Simulation summary

Q: What does MACE-MPA-0 (machine-learned potential) give for SnGeSi2O8 (#150) (P321 order with 0% unlike pairs)?
A: The atomic volume is 18.8 Å³/atom.